Computed values

At the r2SCAN level, rocksalt tungsten mononitride (spin-unpolarized) shows a formation energy of 0.30 eV per atom. In experiments on WN (δ, WC-type, P-6m2), the formation enthalpy is -24.5 kJ/mol (298 K).

According to HSE06+D3, CdIn2GeSb4 (I-42m) has a formation energy of -0.02 eV per atom.

At the r2SCAN level, Ti3GaO (Cmcm) shows a formation energy of -1.46 eV per atom.

According to r2SCANh, CuPtAsS2 (Cmc21) has a formation energy of -0.51 eV per atom.

According to HSEsol, zincblende lead(II) telluride has a formation energy of -0.15 eV per atom. In experiments on PbTe (Fm-3m), the formation enthalpy is -69.45 kJ/mol, or -0.3599 eV/atom (298 K).

According to r2SCAN, BaZn3ScGaO7 (P63mc) has a formation energy of -2.40 eV per atom.

At the r2SCAN level, Hg5Te4S (R3m) shows a formation energy of -0.18 eV per atom.

At the r2SCAN level, CdIn2GeN4 (I-42m) shows a formation energy of -0.08 eV per atom.

According to LDA, L21 Au2HfIn has a formation energy of -0.45 eV per atom.

At the r2SCAN level, MnCoGa (P3m1) shows a formation energy of -0.19 eV per atom.

According to r2SCANh, Pb8Zr4Ti3SnO24 (I4mm) has a formation energy of -2.50 eV per atom.

At the r2SCAN level, SnTe5 (C2) shows a formation energy of -0.02 eV per atom.

According to r2SCAN, Pd4Zn3Al (I4/mmm) has a formation energy of -0.66 eV per atom.

According to r2SCAN+rVV10, thorium(II) chloride (ThCl2) (P63/mmc) has a formation energy of -2.09 eV per atom.

At the r2SCAN+rVV10 level, AgMnP2S6 (C2) shows a formation energy of -0.45 eV per atom.

At the r2SCAN level, RuCuGa2 (Cmme) shows a formation energy of -0.28 eV per atom.

At the r2SCAN+rVV10 level, stannous oxide (SnO) (Cmcm) shows a formation energy of -1.23 eV per atom. In experiments on SnO (romarchite, P4/nmm), the formation enthalpy is -285.8 kJ/mol.

At the HSE06 level, telluronevskite (Bi3TeSe2) (P-3m1) shows a formation energy of -0.29 eV per atom.

At the r2SCAN+rVV10 level, 1T-CrTe2 (P-3m1) shows a formation energy of -0.36 eV per atom.

At the r2SCAN level, Ti2Sn3O10 (P42/mnm) shows a formation energy of -2.42 eV per atom.

According to r2SCAN, Al54AsN53 (R3) has a formation energy of -1.58 eV per atom.

According to r2SCAN+rVV10, Mg3Pd4In2 (P-3m1) has a formation energy of -0.62 eV per atom.

At the r2SCAN+rVV10 level, Hg2CdTe3 (Cc) shows a formation energy of -0.28 eV per atom.

At the r2SCAN level, Mn2Sn (C2/m) shows a formation energy of 0.01 eV per atom.